First-principles data

[RPBE] InCsSeTe in Fmmm: electron band mass = 0.44 m_e
[PBE] ordered Sn₀.₃₇₅Si₀.₆₂₅ in C2/c, -1.2% [100] uniaxial strain (remark: doubtful): electron band mass = 0.16 m_e
[MS2] Cd2SSe in P3m1: electron band mass = 0.11 m_e
[PBE+D3(BJ)] Bi₂Sb₂Se₃Te₃ in R3m, (0001)-plane biaxial strain: -2% (remark: doubtful: the gap is so narrow that the bands may be inverted): electron band mass = 0.32 m_e
[PBEsol] ScAlO₃ (scandium aluminate) in R3, R3 ordering, 62% unlike pairs (remark: doubtful): electron band mass = 4.73 m_e
[WC] CsAlS2 in Fd-3m: electron band mass = 0.32 m_e
[GFN1-xTB (tight binding)] B₆P₅N in Cm, sheared by +3% between the [100] and [010] axes: electron band mass = 0.72 m_e
[PBE+D3] KO₃Br in R3m, (0001)-plane biaxial strain: -2%: electron band mass = 0.70 m_e
[RPBE] ordered RbCl₀.₇₅Br₀.₂₅ in Pmmm: electron band mass = 0.35 m_e
[LDA] GaIn₃Se₃S, sheet, biaxial in-plane strain ε = -1.2%: electron band mass = 0.18 m_e
[PBE] MoPbSr₂O₆ in Fm3̄m (remark: doubtful: the gap is so narrow that the bands may be inverted): electron band mass = 1.46 m_e
[LDA] ScGaSi2O7 in C2: electron band mass = 0.61 m_e
[GLLB-SC] Sr₂CP₂Cl₂ in C2/m, (001)-plane biaxial strain: -2% (remark: doubtful): electron band mass = 3.05 m_e
[PBEsol] AlGa₂ScIn₂N₆ in Cm, -0.5% [001] uniaxial strain: electron band mass = 0.20 m_e
[PBE] YNbO₄ (yttrium niobate) in P4̄m2 (remark: doubtful): electron band mass = 0.62 m_e
[PBE+D3(BJ)] MgCdZn2O4 in Cm: electron band mass = 0.16 m_e